When AgAlB4C4 in P2/m is calculated with PBE, the shortest distance from C to its first shell of neighbours is 1.545 Å and the longest distance from C to its first shell of neighbours is 1.641 Å.
We ran AM05 on Li2PBiO6 in R3 (remark: doubtful) and found that its hole mass (harmonic mean over directions) is 3.237 m_e.
When ordered Sc0.5Al0.5N in Cm ((010)-plane biaxial strain: -1.5%, cell clamped out of plane) is calculated with PBE, the mean electron mass is 0.99 electron masses.
We ran PBE+D3 on ordered GaSe0.5S0.5 in R3m and found that its energy of formation is -0.65 eV per atom.
When a free-standing 2D crystal of ordered In0.5Ga0.5S (constrained to the InGaSe2 lattice) is calculated with r2SCAN+rVV10 (remark: doubtful), the ionization potential is 6.48 eV.
When SrTiO3 in P4mm is calculated with revPBE, the calculated smallest direct gap is 2.356 eV. In the lab, SrTiO3 (Pm-3m) shows a smallest direct gap of 3.74 eV (photoelectrolysis quantum efficiency).
We ran HSE06@PBE on NaCsGeH6 in F-43m and found that its calculated smallest direct gap is 2.087 eV.
When eta2-AlCu in C2/m (+2% biaxial strain in the (001) plane) is calculated with EAM (force field), the energy relative to the unstrained cell is 8.467 meV/atom and the mean in-plane stress, positive in tension is 4.732 GPa.
We ran PBE on TaNbC in P3m1 (uniaxial [0001] strain of +3%, laterally clamped) and found that its calculated band gap is 0.00 eV.
When a free-standing 2D crystal of PbHgSe2 (both in-plane lattice constants changed by +1.5%) is calculated with HSE03 (remark: doubtful), the electron affinity is 5.74 eV.
We ran r2SCAN on hexagonal lithium zinc antimonide (at a pressure of 1.5 GPa) and found that its calculated smallest direct gap is 0.826 eV.
We ran PBEsol on ZrTaF6 in I4/mmm (constrained to the ZrVF6 lattice) and found that its calculated band gap is 0.00 eV.